DFT results

Ca-doped antipolar o-HfO₂ (Pbca), Ca on 3.12% of cation sites, 1.56% compensating and 1.56% uncompensated V_O as fractions of O sites, zero stress, one Hf₃₁CaO₆₂ special quasirandom structure (SQS) | HSE06 on r²SCAN+rVV10 geometries (remark: not checked against measurements) | highest occupied level relative to that of the polar Pca2_1 phase, aligned at the anions: -0.02 eV | CBM position referenced to the CBM of the polar Pca21 phase, using anion alignment: 0.02 eV
scission of surface-bound Al(C₂H₅)₂F into surface-bound Al(C₂H₅)F and C₂H₅ on the Al/Ir termination of IrAl(110) | harmonic transition-state theory on r²SCAN+rVV10//rev-vdW-DF2 (remark: the same calculation in rev-vdW-DF2 missed its lab check on barriers) | log10(k1/s⁻¹), forward step, T = 200 °C: 11.2 | log10(k1/s⁻¹), forward step, T = 300 °C: 11.5 | log10(k1/s⁻¹), forward step, T = 400 °C: 11.7 | log10 of the site-normalized backward rate constant in s⁻¹ at unit coverages, 300 °C: 8.4 | base-10 logarithm of the reactive sticking coefficient at 300 °C: 0.0
amorphous oxide of In and Ga in the atomic ratio 1:5, Ga atom (bonded to 4 O; 2.65 Å from the defect) at an O vacancy holding one H (charge +1; as H on metal; the missing O was bonded to 3 Ga; nearest metals Ga at 2.0 Å, Ga at 2.2 Å, Ga at 2.7 Å, Ga at 3.0 Å and Ga at 3.3 Å) | LAK on r²SCAN geometries (remark: such values missed their lab check; a learned potential made the glass; includes a lasting rearrangement of the glass; the sign means little, as η is near 1) | NQCC C_Q for Ga-71: -14.3 MHz
Al(N(CH₃)₂)Br₂ adsorbed at the (110) face of Al₃Ti with Al termination | optB88-vdW//rev-vdW-DF2 (remark: the same calculation in rev-vdW-DF2 missed its lab check) | adsorption energy E_ads (negative = bound): -2.57 eV | formation energy E_f with respect to solid aluminum and gaseous HBr, CH₄, NH₃ and H₂: -3.38 eV
amorphous InGaZnO4, O atom (bonded to 2 In, 1 Ga and 1 Zn; 2.63 Å from the defect) at interstitial H (charge -1; as H on metal; nearest metals In at 2.1 Å, In at 2.1 Å, Zn at 2.7 Å, Ga at 2.7 Å and In at 2.7 Å) | HSE06 on r²SCAN geometries (remark: such values missed their lab check; a learned potential made the glass; usually not the lowest form at this charge) | C_Q(¹⁷O): 4.53 MHz
the first intermediate in the aqueous cleavage of the Si-N bond of Si(OH)2F-NHSiH3 (a cluster model of silicon nitride) by acid hydrolysis with H3O⁺, 3 further explicit waters, etchant at 1 mol/L, associative path; at this point: adduct | ωB97M-V/SMD//B3LYP-D4 | WBI of the Si–N bond to the leaving group: 0.46 | partial charge on the central Si from IAO population analysis: 1.92 e | leaving N atom charge (IAO): -0.94 e
Ti impurity at the bcc Mo Σ9 (114)[11̄0] symmetric tilt GB, replacing Mo, 4.75 solute atoms per nm² | r²SCAN + Landauer transport (remark: this method missed its lab check on pure metals' clean boundaries; may not be converged) | additional specific resistance due to the solute: 0.037 fΩ m² | RA product: 0.927 fΩ m² | mean reflection coefficient for electrons: 53.3 % | conductance per area from the Landauer formula: 0.5744 ×10¹⁵ S/m²
bare TiN(100) versus amorphous HfO2 with 6.7 OH per nm², initial uptake of tetrakis(dimethylamido)hafnium after the inhibitor butanethiol (100 Pa; a layer with a one-molecule gap in each cell wherever it stays), precursor at 10 Pa | transition-state theory on rev-vdW-DF2//r²SCAN+rVV10 (no better than guessing on published processes) (remark: this method missed its lab check on sticking probabilities; first steps on ideal surfaces, not a film's selectivity; one patch of a glass that a learned potential made; the limits are for a further step that takes 1 s or no time; this approach missed its lab check on selectivity; uptake on HfO2 is rough; uptake on TiN(100) may be too low) | lower limit of the base-10 logarithm of the rate of uptake on TiN(100) relative to that on HfO₂ at 150 °C: -47.0 | lower limit of the base-10 logarithm of the rate of uptake on TiN(100) relative to that on HfO₂ at 250 °C: -40.2 | log10(r_TiN(100)/r_HfO₂) upper bound (150 °C): -45.9 | log10(r_TiN(100)/r_HfO₂) upper bound (250 °C): -37.5
Ga in place of one Si atom 3.1 Å below the Si-terminated PtSi(011) surface, axes b < a < c | r²SCAN+rVV10 on rescaled rev-vdW-DF2 geometries (remark: the same calculation in rev-vdW-DF2 missed its lab check on pure metals) | E_subst for Ga replacing Si, with μ(Ga) = E(GaH₃, gas) − (3/2)E(H₂, gas) and μ(Si) = E(solid Si) per atom: -1.82 eV | energy of the impurity at this site relative to the same kind of site 5.1 Å deep (negative means more stable here): 0.05 eV
RuO₄ on F- and NH-terminated β-Si₃N₄(0001) (6.0 and 6.0 per nm², respectively), molecular adsorption, coverage 0.67 nm⁻² | r²SCAN+rVV10 (remark: not checked against measurements; the gap nearly closes, so it's sensitive to the cell and method) | adsorption energy (negative if bound): -0.45 eV
the gas-phase dissociative electron attachment e⁻ + AlH2(NEt2) → AlH2 + NEt2⁻ | r²SCAN-D4//ωB97X-D3(BJ) (remark: not checked against measurements) | thermochemical threshold at 0 K: 3.10 eV
interstitial molecular H₂ in amorphous In-Ga-Zn-O with In:Ga:Zn of 5:1:6, void-adjacent sites (mean), Fermi energy at the CB minimum, w.r.t. H₂ gas | HISS (remark: a learned potential made the glass; not checked against measurements) | defect formation energy (DFE) for q = 0, H₂ in molecular form: 0.21 eV
amorphous MoO3 with 4.1 OH per nm² (a model of molybdenum's native oxide), reaction Ru(dmpd)2 → Ru(dmpd)* + dmpd* (Ru(dmpd)2 = bis(2,4-dimethylpentadienyl)ruthenium), 1.46 nm² cell, gas at 10 Pa | transition-state theory on optB88-vdW//r²SCAN+rVV10 (remark: r2SCAN+rVV10 missed its lab check on sticking probabilities; a structure isn't fully relaxed; from a constrained structure, not a true saddle; includes a surface proton's move; its electronic state is in doubt; one patch of a glass that a learned potential made; with estimated vibrations) | log10 of the forward rate constant from the adsorbed state (s⁻¹) at 250 °C: -10.8
Be-substituted wurtzite ZnO (25% cation-site substitution), (0001) film, biaxial strain ε = -1%, one quasi-random cation arrangement in a Zn₃₆Be₁₂O₄₈ cell | r²SCAN+rVV10 | ρ: 5.496 g/cm^3 | effective polar phonon frequency perpendicular to c: 467 cm^-1 | effective polar phonon frequency for E ∥ c: 427 cm^-1
reduction [SbF₃(OH)₃]⁻ + 2 H⁺ + 2 e⁻ → [SbF₃(OH)]⁻ + 2 H₂O in aqueous solution | ωB97M-V/C-PCM//B3LYP-D4 with no outer waters (remark: the same calculation in ωB97M-V/SMD missed its lab check) | E°_red (vs. SHE): 0.51 V
zinc-blende InP (space group F-43m), Fe on In's site, net spin 5 μB at charge 0 and 4 μB at charge -1 | HISS (remark: this level is far from its measurements; such values missed their lab check) | free-to-bound emission linewidth at 0 K (electron capture in charge state 0): 0.15 eV | emission FWHM at 0 K for hole capture in charge state -1: 0.15 eV